DFT results

crystal  symmetry  case  method  result  expt.
α-quartz SiO2  P3221  (01-11) surface  PBEsol  γ_surf 1.09 J m-2  SiO2 (quartz, P3121): mean surface energy 0.78 J/m² (powder)
orthorhombic Ge2Hf  Pmmn  -  r2SCAN  modulus of rigidity (G) 63 GPa; Young's modulus 160 GPa  -